Computed values

[v2-sregTM] FeHCl6 [C2/m], at 2 GPa: max. atomic spin moment m_s = 2.211 μB